Simulation summary

1. Au₄Ba₃La [Pm, #6]: r2SCAN meta-GGA average Bader charge of Ba 1.19 e, average Bader charge of La 1.47 e, average Bader charge of Au -1.26 e
2. Li8OsO6 [P-1]: r2SCAN meta-GGA average Bader charge of Li 0.88 e, average Bader charge of Os 1.84 e, average Bader charge of O -1.48 e
3. AuBaBiSe₃ [P2₁/m, #11]: r2SCAN+rVV10 ratio of bulk to shear moduli (K/G) 2.00, P-wave velocity V_P 3.03 km s⁻¹, S-wave velocity V_S 1.66 km s⁻¹, average sound velocity 1.85 km s⁻¹, Debye characteristic temperature 181 K, minimum lattice thermal conductivity κ_min 0.38 W/(m K)
4. AlIr₂Y₂ [Immm, #71]: r2SCAN meta-GGA cell volume per atom 20 Å^3/atom
5. Au₃SbSr₂ [Fmmm, #69]: r2SCAN meta-GGA CIELAB lightness L* 75, CIELAB a* (+ red, − green) 3, b* (CIELAB color) 5, chroma (C*_ab) 6
6. TaFeNiAl [F-43m]: r2SCAN meta-GGA Fe magnetic moment 1.39 Bohr magnetons, Ni magnetic moment 0.69 Bohr magnetons
7. BaPdSb [P6₃/mmc, #194]: r2SCAN+rVV10 density of states at the Fermi energy 0.70 per eV per atom
8. Cu2Ge [P4/nmm]: r2SCAN meta-GGA spectral extent of optical hyperbolicity 0.00 eV, avg. Im ε_inter for λ from 800 to 2500 nm 32
9. Mn3N4 [Pnma]: r2SCAN meta-GGA density of states at the Fermi energy 0.19 per eV per atom
10. Ir₂La₄Rh [C2/m, #12]: r2SCAN meta-GGA average Bader charge of La 1.26 e, average Bader charge of Rh -1.34 e, average Bader charge of Ir -1.84 e
11. MnNa₂Se₃ [C2/m, #12]: r2SCAN meta-GGA ΔE_hull 13 meV/atom, cohesive energy E_c 3.15 eV per atom, mass density 4.25 g/cm³
12. Ga₂OY₄ [I4/mmm, #139]: r2SCAN meta-GGA magnitude of the O quadrupole coupling constant 2.89 MHz, highest nuclear quadrupole resonance frequency of oxygen 0.866 MHz
13. MnPd2As [Fm-3m]: r2SCAN meta-GGA unscreened free-carrier plasma energy ħω_p 5.11 eV, energy of the lowest-lying plasmon 12.53 eV, solar absorptance α_s (opaque) 46 %, daylight transmission at 10 nm thickness 25 %, avg. Im ε_inter for λ from 800 to 2500 nm 20
14. MnN₂Pu₂Te₂ [C2/m, #12]: r2SCAN meta-GGA size of the spin moment per manganese atom with spin-orbit interaction included 3.53 Bohr magnetons, size of the spin moment per plutonium atom with spin-orbit interaction included 3.73 Bohr magnetons, size of the spin moment per nitrogen atom with spin-orbit interaction included 0.17 Bohr magnetons, total spin moment M_spin with spin–orbit coupling (SOC) 12.70 μB per formula unit
15. FeSSe [P2₁/c, #14], Mössbauer signal from 57Fe nuclei: r2SCAN meta-GGA δ(Fe) relative to α-Fe 0.32 mm/s, quadrupole splitting ΔE_Q of Fe -0.49 mm/s, V_zz at the Fe nucleus -2.64 ×10²¹ V/m², η_Q(Fe) 0.84
16. GeLuPd [Imm2, #44]: r2SCAN meta-GGA ⟨V_Bader⟩(Lu) 14.5 Å3, ⟨V_Bader⟩(Pd) 21.2 Å3, ⟨V_Bader⟩(Ge) 19.7 Å3
17. Cd4MnS5 [R3m]: r2SCAN+rVV10 shortest Mn–S distance 2.40 Å, shortest Cd–S distance 2.52 Å
18. B₆Co₂₁Sn₂ [Fm-3m, #225]: r2SCAN meta-GGA net spin moment 0.9 μB/atom [experiment: saturation moment per atom = 0.514 μB (tau (Cr23C6 type), per Co atom, extrapolated to 0 K and infinite field)]
19. As₄Cu₃PdSr₂ [P-4m2, #115]: r2SCAN meta-GGA Sr 4d projected DOS at the Fermi level (states/eV per Sr atom) 0.22, Pd 4d projected DOS at the Fermi level (states/eV per Pd atom) 0.52, Cu 3d projected DOS at the Fermi level (states/eV per Cu atom) 0.19, As 4s projected DOS at the Fermi level (states/eV per As atom) 0.032, As 4p projected DOS at the Fermi level (states/eV per As atom) 0.54
20. CaCu₃Si₂ [C2/m, #12]: r2SCAN meta-GGA spectral reflectance R(λ) at 450 nm 40 %, spectral reflectance R(λ) at 550 nm 48 %, spectral reflectance R(λ) at 633 nm 62 %, spectral reflectance R(λ) at 650 nm 63 %
21. CaYCuTe2Se [Cmcm]: HSE06 hybrid DFT calculated minimum direct band gap 1.60 eV, calculated E_g^SOC 1.01 eV, calculated direct gap E_g,dir with spin-orbit coupling included 1.46 eV
22. Ca2ScNi7P3 [I-4m2]: r2SCAN meta-GGA magnitude of the Sc quadrupole coupling constant 6.58 MHz, highest nuclear quadrupole resonance frequency of scandium 1.41 MHz
23. CdZnGe2As4 [I-4]: r2SCAN meta-GGA ⟨V_Bader⟩(Cd) 22.5 Å3, ⟨V_Bader⟩(Zn) 16.4 Å3, ⟨V_Bader⟩(Ge) 19.5 Å3, ⟨V_Bader⟩(As) 28.3 Å3
24. AlGaTa₄ [P4/mcc, #124]: r2SCAN meta-GGA cell volume per atom 17 Å^3/atom